r2SCAN predicts that hexagonal K2Be2PAs (P-6m2) has a mean atomic volume of 21.7 Å^3/atom.